Computed values

OsTiGe (Ima2), r2SCAN-optimized geometry with lattice parameters c < a < b
functional: HSE06 + Boltzmann transport with a constant mean free path
remark: not checked against measurements
three-axis average of the transverse orbital MR at a field-mean free path product of 100 T nm: 1.7 %
three-axis average of the transverse orbital MR at a field-mean free path product of 1000 T nm: 59 %
orbital Δρ∥/ρ0 averaged over three axes at Bℓ = 100 T·nm: 0.43 %
orbital Δρ∥/ρ0 averaged over three axes at Bℓ = 1000 T·nm: 8.5 %

AuLi₂Sb (F-43m), structure optimized with r2SCAN
functional: r2SCAN + SOC + Boltzmann transport with a constant mean free path
remark: not checked against measurements; the lattice has imaginary phonons at 295 K in one or more functionals
three-axis average of the transverse orbital MR at a field-mean free path product of 100 T nm: 5.2 %
three-axis average of the transverse orbital MR at a field-mean free path product of 1000 T nm: 210 %
orbital Δρ∥/ρ0 averaged over three axes at Bℓ = 100 T·nm: 4.6 %
orbital Δρ∥/ρ0 averaged over three axes at Bℓ = 1000 T·nm: 120 %

HfNi₂Sb (P6₃/mmc), structure optimized with r2SCAN
functional: PBEsol + Boltzmann transport with a constant mean free path
remark: not checked against measurements
three-axis average of the transverse orbital MR at a field-mean free path product of 100 T nm: 1.5 %
three-axis average of the transverse orbital MR at a field-mean free path product of 1000 T nm: 34 %
orbital Δρ∥/ρ0 averaged over three axes at Bℓ = 100 T·nm: 0.42 %
orbital Δρ∥/ρ0 averaged over three axes at Bℓ = 1000 T·nm: 10 %

cesium graphite (P6/mmm), structure optimized with r2SCAN
functional: LAK + Boltzmann transport with a constant mean free path
remark: not checked against measurements
three-axis average of the transverse orbital MR at a field-mean free path product of 100 T nm: 0.65 %
three-axis average of the transverse orbital MR at a field-mean free path product of 1000 T nm: 29 %
orbital Δρ∥/ρ0 averaged over three axes at Bℓ = 100 T·nm: 0.64 %
orbital Δρ∥/ρ0 averaged over three axes at Bℓ = 1000 T·nm: 17 %

GaZr (I4₁/amd), structure optimized with r2SCAN
functional: r2SCAN + SOC + Boltzmann transport with a constant mean free path
remark: not checked against measurements
three-axis average of the transverse orbital MR at a field-mean free path product of 100 T nm: 0.98 %
three-axis average of the transverse orbital MR at a field-mean free path product of 1000 T nm: 41 %
orbital Δρ∥/ρ0 averaged over three axes at Bℓ = 100 T·nm: 0.34 %
orbital Δρ∥/ρ0 averaged over three axes at Bℓ = 1000 T·nm: 10 %

CdY₂Ge₂ (P4/mbm), structure optimized with r2SCAN
functional: HSE06 + Boltzmann transport with a constant mean free path
remark: not checked against measurements
three-axis average of the transverse orbital MR at a field-mean free path product of 100 T nm: 2.1 %
three-axis average of the transverse orbital MR at a field-mean free path product of 1000 T nm: 57 %
orbital Δρ∥/ρ0 averaged over three axes at Bℓ = 100 T·nm: 0.89 %
orbital Δρ∥/ρ0 averaged over three axes at Bℓ = 1000 T·nm: 17 %

MnP-type palladium monogermanide, r2SCAN-optimized geometry with lattice parameters b < a < c
functional: LAK + Boltzmann transport with a constant mean free path
remark: not checked against measurements
three-axis average of the transverse orbital MR at a field-mean free path product of 100 T nm: 1.3 %
three-axis average of the transverse orbital MR at a field-mean free path product of 1000 T nm: 32 %
orbital Δρ∥/ρ0 averaged over three axes at Bℓ = 100 T·nm: 0.53 %
orbital Δρ∥/ρ0 averaged over three axes at Bℓ = 1000 T·nm: 11 %

Ga₈CoLu₂ (P4/mmm), structure optimized with r2SCAN
functional: PBEsol + Boltzmann transport with a constant mean free path
remark: not checked against measurements
three-axis average of the transverse orbital MR at a field-mean free path product of 100 T nm: 2.7 %
three-axis average of the transverse orbital MR at a field-mean free path product of 1000 T nm: 56 %
orbital Δρ∥/ρ0 averaged over three axes at Bℓ = 100 T·nm: 1.2 %
orbital Δρ∥/ρ0 averaged over three axes at Bℓ = 1000 T·nm: 16 %

Sn₂Na₅ (R-3m), structure optimized with r2SCAN
functional: r2SCAN + SOC + Boltzmann transport with a constant mean free path
remark: not checked against measurements
three-axis average of the transverse orbital MR at a field-mean free path product of 100 T nm: 0.46 %
three-axis average of the transverse orbital MR at a field-mean free path product of 1000 T nm: 24 %
orbital Δρ∥/ρ0 averaged over three axes at Bℓ = 100 T·nm: 0.27 %
orbital Δρ∥/ρ0 averaged over three axes at Bℓ = 1000 T·nm: 14 %

Tl₂Pt₃ (P6₃/mmc), structure optimized with r2SCAN
functional: r2SCAN + Boltzmann transport with a constant mean free path
remark: not checked against measurements
three-axis average of the transverse orbital MR at a field-mean free path product of 100 T nm: 2.6 %
three-axis average of the transverse orbital MR at a field-mean free path product of 1000 T nm: 87 %
orbital Δρ∥/ρ0 averaged over three axes at Bℓ = 100 T·nm: 0.60 %
orbital Δρ∥/ρ0 averaged over three axes at Bℓ = 1000 T·nm: 11 %

BeTi (Pm-3m), structure optimized with r2SCAN
functional: PBEsol + Boltzmann transport with a constant mean free path
remark: not checked against measurements
three-axis average of the transverse orbital MR at a field-mean free path product of 100 T nm: 2.1 %
three-axis average of the transverse orbital MR at a field-mean free path product of 1000 T nm: 92 %
orbital Δρ∥/ρ0 averaged over three axes at Bℓ = 100 T·nm: 1.5 %
orbital Δρ∥/ρ0 averaged over three axes at Bℓ = 1000 T·nm: 24 %

Al₃Hf₄ (P6/mmm), structure optimized with r2SCAN
functional: HSE06 + Boltzmann transport with a constant mean free path
remark: not checked against measurements
three-axis average of the transverse orbital MR at a field-mean free path product of 100 T nm: 2.0 %
three-axis average of the transverse orbital MR at a field-mean free path product of 1000 T nm: 43 %
orbital Δρ∥/ρ0 averaged over three axes at Bℓ = 100 T·nm: 0.69 %
orbital Δρ∥/ρ0 averaged over three axes at Bℓ = 1000 T·nm: 21 %

TlAuSb (Pna2₁), r2SCAN-optimized geometry with lattice parameters c < a < b
functional: LAK + Boltzmann transport with a constant mean free path
remark: not checked against measurements; without dispersion, so weakly bound layers or chains may lie too far apart
three-axis average of the transverse orbital MR at a field-mean free path product of 100 T nm: 4.3 %
three-axis average of the transverse orbital MR at a field-mean free path product of 1000 T nm: 140 %
orbital Δρ∥/ρ0 averaged over three axes at Bℓ = 100 T·nm: 1.4 %
orbital Δρ∥/ρ0 averaged over three axes at Bℓ = 1000 T·nm: 15 %

PtZr₆Sb₂ (P-62m), structure optimized with r2SCAN
functional: HSE06 + Boltzmann transport with a constant mean free path
remark: not checked against measurements
three-axis average of the transverse orbital MR at a field-mean free path product of 100 T nm: 1.1 %
three-axis average of the transverse orbital MR at a field-mean free path product of 1000 T nm: 46 %
orbital Δρ∥/ρ0 averaged over three axes at Bℓ = 100 T·nm: 0.58 %
orbital Δρ∥/ρ0 averaged over three axes at Bℓ = 1000 T·nm: 24 %

osmium digermanide (C2/m), r2SCAN-relaxed structure, b < c < a
functional: r2SCAN + Boltzmann transport with a constant mean free path
remark: not checked against measurements; its Fermi surface is small, so slight doping could change this greatly; it has a gap, or nearly one, in some functional, so may be no metal
three-axis average of the transverse orbital MR at a field-mean free path product of 100 T nm: 2.8 %
three-axis average of the transverse orbital MR at a field-mean free path product of 1000 T nm: 120 %
orbital Δρ∥/ρ0 averaged over three axes at Bℓ = 100 T·nm: 0.83 %
orbital Δρ∥/ρ0 averaged over three axes at Bℓ = 1000 T·nm: 18 %

LaAuGe (P63mc), r2SCAN structure
functional: PBEsol + Boltzmann transport with a constant mean free path
remark: not checked against measurements
three-axis average of the transverse orbital MR at a field-mean free path product of 100 T nm: 1.3 %
three-axis average of the transverse orbital MR at a field-mean free path product of 1000 T nm: 75 %
orbital Δρ∥/ρ0 averaged over three axes at Bℓ = 100 T·nm: 0.058 %
orbital Δρ∥/ρ0 averaged over three axes at Bℓ = 1000 T·nm: 1.4 %

C14 Laves phase Cd₂Ca, structure optimized with r2SCAN
functional: HSE06 + Boltzmann transport with a constant mean free path
remark: not checked against measurements
three-axis average of the transverse orbital MR at a field-mean free path product of 100 T nm: 4.5 %
three-axis average of the transverse orbital MR at a field-mean free path product of 1000 T nm: 84 %
orbital Δρ∥/ρ0 averaged over three axes at Bℓ = 100 T·nm: 1.8 %
orbital Δρ∥/ρ0 averaged over three axes at Bℓ = 1000 T·nm: 23 %

Pb₂Rh₃S₂ (R-3m), structure optimized with r2SCAN
functional: LAK + Boltzmann transport with a constant mean free path
remark: not checked against measurements
three-axis average of the transverse orbital MR at a field-mean free path product of 100 T nm: 1.4 %
three-axis average of the transverse orbital MR at a field-mean free path product of 1000 T nm: 41 %
orbital Δρ∥/ρ0 averaged over three axes at Bℓ = 100 T·nm: 0.88 %
orbital Δρ∥/ρ0 averaged over three axes at Bℓ = 1000 T·nm: 27 %

Ni2TiSn (Fm-3m), r2SCAN structure
functional: LAK + Boltzmann transport with a constant mean free path
remark: not checked against measurements; the lattice has imaginary phonons at 295 K in one or more functionals
three-axis average of the transverse orbital MR at a field-mean free path product of 100 T nm: 0.57 %
three-axis average of the transverse orbital MR at a field-mean free path product of 1000 T nm: 36 %
orbital Δρ∥/ρ0 averaged over three axes at Bℓ = 100 T·nm: 0.16 %
orbital Δρ∥/ρ0 averaged over three axes at Bℓ = 1000 T·nm: 2.6 %

Cu₆Ca₂P₅ (I4/mmm), structure optimized with r2SCAN
functional: r2SCAN + Boltzmann transport with a constant mean free path
remark: not checked against measurements
three-axis average of the transverse orbital MR at a field-mean free path product of 100 T nm: 3.8 %
three-axis average of the transverse orbital MR at a field-mean free path product of 1000 T nm: 81 %
orbital Δρ∥/ρ0 averaged over three axes at Bℓ = 100 T·nm: 0.95 %
orbital Δρ∥/ρ0 averaged over three axes at Bℓ = 1000 T·nm: 18 %

rock-salt silver fluoride, structure optimized with r2SCAN
functional: PBEsol + Boltzmann transport with a constant mean free path
remark: not checked against measurements; it has a gap, or nearly one, in some functional, so may be no metal; the lattice has imaginary phonons at 295 K in one or more functionals
three-axis average of the transverse orbital MR at a field-mean free path product of 100 T nm: 1.9 %
three-axis average of the transverse orbital MR at a field-mean free path product of 1000 T nm: 54 %
orbital Δρ∥/ρ0 averaged over three axes at Bℓ = 100 T·nm: 0.18 %
orbital Δρ∥/ρ0 averaged over three axes at Bℓ = 1000 T·nm: 2.0 %

lanthanum bismuthide (Fm-3m), structure optimized with r2SCAN
functional: r2SCAN + SOC + Boltzmann transport with a constant mean free path
remark: not checked against measurements; without dispersion, so weakly bound layers or chains may lie too far apart
three-axis average of the transverse orbital MR at a field-mean free path product of 100 T nm: 2.3 %
three-axis average of the transverse orbital MR at a field-mean free path product of 1000 T nm: 110 %
orbital Δρ∥/ρ0 averaged over three axes at Bℓ = 100 T·nm: 0.086 %
orbital Δρ∥/ρ0 averaged over three axes at Bℓ = 1000 T·nm: 1.5 %

Rh₃Nb (P6₃/mmc), structure optimized with r2SCAN
functional: PBEsol + Boltzmann transport with a constant mean free path
remark: not checked against measurements
three-axis average of the transverse orbital MR at a field-mean free path product of 100 T nm: 2.0 %
three-axis average of the transverse orbital MR at a field-mean free path product of 1000 T nm: 34 %
orbital Δρ∥/ρ0 averaged over three axes at Bℓ = 100 T·nm: 0.42 %
orbital Δρ∥/ρ0 averaged over three axes at Bℓ = 1000 T·nm: 5.6 %

Ti2PbC (P63/mmc), r2SCAN structure
functional: r2SCAN + Boltzmann transport with a constant mean free path
remark: not checked against measurements
three-axis average of the transverse orbital MR at a field-mean free path product of 100 T nm: 1.1 %
three-axis average of the transverse orbital MR at a field-mean free path product of 1000 T nm: 34 %
orbital Δρ∥/ρ0 averaged over three axes at Bℓ = 100 T·nm: 0.60 %
orbital Δρ∥/ρ0 averaged over three axes at Bℓ = 1000 T·nm: 9.6 %

InPt (C2/m), r2SCAN-relaxed structure, b < c < a
functional: PBEsol + Boltzmann transport with a constant mean free path
remark: not checked against measurements
three-axis average of the transverse orbital MR at a field-mean free path product of 100 T nm: 2.3 %
three-axis average of the transverse orbital MR at a field-mean free path product of 1000 T nm: 57 %
orbital Δρ∥/ρ0 averaged over three axes at Bℓ = 100 T·nm: 1.4 %
orbital Δρ∥/ρ0 averaged over three axes at Bℓ = 1000 T·nm: 30 %

Ga₂Mg (P6₃/mmc), structure optimized with r2SCAN
functional: r2SCAN + SOC + Boltzmann transport with a constant mean free path
remark: not checked against measurements
three-axis average of the transverse orbital MR at a field-mean free path product of 100 T nm: 2.0 %
three-axis average of the transverse orbital MR at a field-mean free path product of 1000 T nm: 58 %
orbital Δρ∥/ρ0 averaged over three axes at Bℓ = 100 T·nm: 0.53 %
orbital Δρ∥/ρ0 averaged over three axes at Bℓ = 1000 T·nm: 11 %

Pd₂BaSb₂ (P4/nmm), structure optimized with r2SCAN
functional: HSE06 + Boltzmann transport with a constant mean free path
remark: not checked against measurements
three-axis average of the transverse orbital MR at a field-mean free path product of 100 T nm: 3.8 %
three-axis average of the transverse orbital MR at a field-mean free path product of 1000 T nm: 71 %
orbital Δρ∥/ρ0 averaged over three axes at Bℓ = 100 T·nm: 2.0 %
orbital Δρ∥/ρ0 averaged over three axes at Bℓ = 1000 T·nm: 21 %

Ca5Au3 (I4/mcm), r2SCAN structure
functional: r2SCAN + Boltzmann transport with a constant mean free path
remark: not checked against measurements
three-axis average of the transverse orbital MR at a field-mean free path product of 100 T nm: 6.4 %
three-axis average of the transverse orbital MR at a field-mean free path product of 1000 T nm: 110 %
orbital Δρ∥/ρ0 averaged over three axes at Bℓ = 100 T·nm: 3.4 %
orbital Δρ∥/ρ0 averaged over three axes at Bℓ = 1000 T·nm: 41 %

Cu₆Sr₂P₅ (I4/mmm), structure optimized with r2SCAN
functional: r2SCAN + SOC + Boltzmann transport with a constant mean free path
remark: not checked against measurements
three-axis average of the transverse orbital MR at a field-mean free path product of 100 T nm: 3.7 %
three-axis average of the transverse orbital MR at a field-mean free path product of 1000 T nm: 85 %
orbital Δρ∥/ρ0 averaged over three axes at Bℓ = 100 T·nm: 0.80 %
orbital Δρ∥/ρ0 averaged over three axes at Bℓ = 1000 T·nm: 14 %

AlMgSi (Pnma), r2SCAN-optimized geometry with lattice parameters b < a < c
functional: r2SCAN + Boltzmann transport with a constant mean free path
remark: not checked against measurements
three-axis average of the transverse orbital MR at a field-mean free path product of 100 T nm: 2.7 %
three-axis average of the transverse orbital MR at a field-mean free path product of 1000 T nm: 57 %
orbital Δρ∥/ρ0 averaged over three axes at Bℓ = 100 T·nm: 1.4 %
orbital Δρ∥/ρ0 averaged over three axes at Bℓ = 1000 T·nm: 28 %

LiC₆ (P6/mmm), structure optimized with r2SCAN
functional: HSE06 + Boltzmann transport with a constant mean free path
remark: not checked against measurements
three-axis average of the transverse orbital MR at a field-mean free path product of 100 T nm: 0.50 %
three-axis average of the transverse orbital MR at a field-mean free path product of 1000 T nm: 15 %
orbital Δρ∥/ρ0 averaged over three axes at Bℓ = 100 T·nm: 0.12 %
orbital Δρ∥/ρ0 averaged over three axes at Bℓ = 1000 T·nm: 4.9 %

Ga₃Nb₅ (I4/mcm), structure optimized with r2SCAN
functional: r2SCAN + SOC + Boltzmann transport with a constant mean free path
remark: not checked against measurements
three-axis average of the transverse orbital MR at a field-mean free path product of 100 T nm: 3.3 %
three-axis average of the transverse orbital MR at a field-mean free path product of 1000 T nm: 70 %
orbital Δρ∥/ρ0 averaged over three axes at Bℓ = 100 T·nm: 1.6 %
orbital Δρ∥/ρ0 averaged over three axes at Bℓ = 1000 T·nm: 22 %